Formula & Space group & System & Method & Remark & Result \\
\hline
HfNH & F-43m & (110) surface, 8.7 Å film & r²SCAN & - & surface energy 1.6 J/m² \\
Ba1 Hf1 P2 & R-3m & - & LDA & doubtful: it includes the strain energy of another functional's geometry & formation energy from the elements -1.2 eV/atom \\
CsRbIn2O2 & Cm & (010) surface, 7.1 Å film & HSE & doubtful: the cells may differ in a second way, such as a distortion that only some of them made, so their differences needn't come from the stated change & surface energy 0.2 J/m² \\
NbRu3 & P63/mmc & - & HSE & - & density of electronic states g(E) within roughly 0.2 eV on either side of the Fermi level 0.893 states/eV per atom \\
(110)-oriented Co3 Fe1 Ni2 surface & C2/m & 9.6 Å thin film & HSE12s & doubtful: the run may have ended in a false, metastable or unconverged electronic or spin state & density of electronic states g(E) within roughly 0.2 eV on either side of the Fermi level 0.132 states/eV per atom; spin polarisation in the vicinity of the Fermi level 44.44 %; largest on-site spin moment 3.408 μ_B \\
Sb2 Se3 Sn4 Te5 & P1 & - & SevenNet-0 (machine-learned potential) & doubtful: it relaxed to a cell whose proportions differ from the given one's by over 8% & polycrystalline shear wave velocity 1.014 km/s; Debye temperature from elastic constants 104.6 K \\
Ge1 La8 P4 Se2 Si1 & P-1 & - & GGA-PBEsol & - & formation energy from the elements -1.5 eV/atom \\
Al3 Hf2 Zr2 & Cmmm & neutral Al-on-Hf antisite defect (Al$_{Hf}$), 28-atom simulation cell & vdW-DF3-opt1 & - & density of electronic states g(E) within roughly 0.4 eV on either side of the Fermi level 0.629 states/eV per atom \\
Ru6 V5 Zn1 & Cmmm & - & r2SCAN+SOC & - & density of electronic states g(E) within roughly 0.4 eV on either side of the Fermi level 1.020 states/eV per atom \\
Nb1 Se1 Sn1 Te3 & Pm & - & r2SCAN+D3(BJ) & - & average volume per atom 29 Å3/atom \\
(001)-oriented B12 Lu1 surface & Fm-3m & 7.4 Å thin film & rev-vdW-DF2 & - & density of electronic states g(E) within roughly 0.2 eV on either side of the Fermi level 0.262 states/eV per atom \\
In1 Pd2 Sr1 & P6$_{3}$/mmc & - & GGA-PBEsol & - & density of electronic states g(E) within roughly 0.2 eV on either side of the Fermi level 0.474 states/eV per atom; shear modulus (VRH average) 25.69 GPa; modulus of elasticity (Hill average) 65.67 GPa; elastic modulus C$_{11}$ 127.3 GPa; elastic modulus C$_{12}$ 62.66 GPa; elastic modulus C$_{13}$ 18.54 GPa \\
Al2 Ru5 Ta2 Ti1 & P4/mmm & - & rev-vdW-DF2 & doubtful: it includes the strain energy of another functional's geometry & formation energy from the elements -0.6 eV/atom \\
I6 Li2 Pd1 & P-31m & - & rev-vdW-DF2 & doubtful & CBM effective mass 1.79 m_0 \\
(10-10)-oriented Ga1 La1 Ni2 surface & P6$_{3}$/mmc & 14.4 Å thin film & HSE & - & density of electronic states g(E) within roughly 0.2 eV on either side of the Fermi level 0.515 states/eV per atom \\
ScTaO4 & P21 & - & GGA-PBEsol & - & ε(0) 22 \\
Ba4 Ca1 O6 Sr1 & C2/m & - & GGA-PBEsol & - & average volume per atom 19 Å3/atom \\
Ga2 Sr1 Y1 Zn2 & P-3m1 & - & MACE-MPA-0 (machine-learned potential) & - & frequency of the lowest Γ-point optical mode (negative values denote imaginary frequencies) 73.83 cm^-1 \\
Ag1 Ni1 Zn4 & - & film, in (100) orientation,, t$_{film}$ ≈ 13 Å, surface ∥ parent {001}_tet & GGA-PBEsol & - & work function φ 3.8 eV \\
Bi3 Ca5 & P6$_{3}$/mcm & As atom occupying a Bi lattice site (As$_{Bi}$), substituted fraction x = 1/12 & GGA-PBEsol & - & density of electronic states g(E) within roughly 0.4 eV on either side of the Fermi level 0.319 states/eV per atom \\
(11-20)-oriented La1 P1 Rh1 surface & P6$_{3}$/mmc & 8.2 Å thin film & r²SCAN & - & avg. NN distance r$_{NN}$ 2.550 Å; film thickness measured between the outermost atomic centers 6.217 Å; smallest interatomic separation 2.281 Å \\
ordered Cs$_{0.6}$Li$_{0.4}$Br & Cm & Se atom occupying a Br lattice site (Se$_{Br}$) (3-fold site), substituted fraction x = 1/15 & BEEF-vdW & - & calculated max. energy gap near E$_{F}$ 3.165 eV; calculated energy gap between occupied and unoccupied states 0.560 eV \\
ordered Sn$_{0.125}$Ge$_{0.8125}$Si$_{0.0625}$ & P3m1 & neutral Si-on-Ge antisite defect (Si$_{Ge}$) (site 12 of 13), pure-element reservoirs, 48-atom supercell & AM05 & - & ΔE$_{f}$ 0.1 eV \\
FeIr3 & Pm-3m & Au substituting for Fe, 1 in 8 & SevenNet-0 (machine-learned potential) & - & substitutional energy 1.7 eV \\